{"compound": "AlCa2Zn10", "space_group": "Pnnm", "method": "r2SCAN", "EFG Vzz (Ca) [×10²¹ V/m²]": 2.38, "EFG asymmetry (Ca)": 0.10, "Ca quadrupolar coupling constant CQ (absolute value) [MHz]": 2.35, "highest ν_NQR(Ca) [MHz]": 0.502, "EFG Vzz (Al) [×10²¹ V/m²]": -1.94, "EFG asymmetry (Al)": 0.14}
{"compound": "FeMoNiPt", "space_group": "I-4m2", "method": "r2SCAN", "EFG Vzz (Ni) [×10²¹ V/m²]": -1.60, "EFG asymmetry (Ni)": 0.00, "Ni quadrupolar coupling constant CQ (absolute value) [MHz]": 6.27, "highest ν_NQR(Ni) [MHz]": 3.13}
{"compound": "Ag3Au8Sr", "space_group": "R3m", "method": "r2SCAN", "EFG Vzz (Sr) [×10²¹ V/m²]": -0.53, "EFG asymmetry (Sr)": 0.00, "Sr quadrupolar coupling constant CQ (absolute value) [MHz]": 3.94, "highest ν_NQR(Sr) [MHz]": 0.657}
{"compound": "Ba3O8Ti2V", "space_group": "P-3m1", "method": "r²SCAN+U", "EFG Vzz (Ti) [×10²¹ V/m²]": -4.73, "EFG asymmetry (Ti)": 0.00, "Ti quadrupolar coupling constant CQ (absolute value) [MHz]": 28.2, "highest ν_NQR(Ti) [MHz]": 6.05, "EFG Vzz (V) [×10²¹ V/m²]": -1.12, "EFG asymmetry (V)": 0.01}
{"compound": "Rb2FeF5", "space_group": "Pnma", "method": "r²SCAN+U", "EFG Vzz (Fe) [×10²¹ V/m²]": -3.46, "EFG asymmetry (Fe)": 0.57}
{"compound": "BaNb(PO4)2", "space_group": "C2/m", "method": "r2SCAN", "EFG Vzz (Ba) [×10²¹ V/m²]": -10.7, "EFG asymmetry (Ba)": 0.08, "Ba quadrupolar coupling constant CQ (absolute value) [MHz]": 60.9, "highest ν_NQR(Ba) [MHz]": 30.5, "EFG Vzz (Nb) [×10²¹ V/m²]": -9.08, "EFG asymmetry (Nb)": 0.66}
{"compound": "MgFe4Al8", "space_group": "I4/mmm", "method": "r2SCAN", "EFG Vzz (Mg) [×10²¹ V/m²]": 0.52, "EFG asymmetry (Mg)": 0.00, "Mg quadrupolar coupling constant CQ (absolute value) [MHz]": 2.51, "highest ν_NQR(Mg) [MHz]": 0.754, "EFG Vzz (Fe) [×10²¹ V/m²]": -3.25, "EFG asymmetry (Fe)": 0.17}
{"compound": "BaScTe3", "space_group": "C2/m", "method": "r²SCAN+rVV10", "EFG Vzz (Ba) [×10²¹ V/m²]": 9.18, "EFG asymmetry (Ba)": 0.80, "Ba quadrupolar coupling constant CQ (absolute value) [MHz]": 52.4, "highest ν_NQR(Ba) [MHz]": 28.8, "EFG Vzz (Sc) [×10²¹ V/m²]": 2.65, "EFG asymmetry (Sc)": 0.48}
{"compound": "NiSbSe", "space_group": "P2_13", "method": "r2SCAN", "EFG Vzz (Ni) [×10²¹ V/m²]": -1.02, "EFG asymmetry (Ni)": 0.00, "Ni quadrupolar coupling constant CQ (absolute value) [MHz]": 3.98, "highest ν_NQR(Ni) [MHz]": 1.99, "EFG Vzz (Sb) [×10²¹ V/m²]": 30.1, "EFG asymmetry (Sb)": 0.00}
{"compound": "CaNbO7Si2", "space_group": "C2", "method": "r2SCAN", "EFG Vzz (Ca) [×10²¹ V/m²]": 4.86, "EFG asymmetry (Ca)": 0.52, "Ca quadrupolar coupling constant CQ (absolute value) [MHz]": 4.80, "highest ν_NQR(Ca) [MHz]": 0.999, "EFG Vzz (Nb) [×10²¹ V/m²]": 6.44, "EFG asymmetry (Nb)": 0.22}
{"compound": "Mn3FeN", "space_group": "Pm-3m", "method": "r2SCAN", "EFG Vzz (N) [×10²¹ V/m²]": 0.23, "EFG asymmetry (N)": 0.00, "N quadrupolar coupling constant CQ (absolute value) [MHz]": 0.112, "highest ν_NQR(N) [MHz]": 0.084}
{"compound": "La3Pt4", "space_group": "R-3", "method": "r2SCAN", "EFG Vzz (La) [×10²¹ V/m²]": -5.35, "EFG asymmetry (La)": 0.71, "La quadrupolar coupling constant CQ (absolute value) [MHz]": 26.7, "highest ν_NQR(La) [MHz]": 5.40}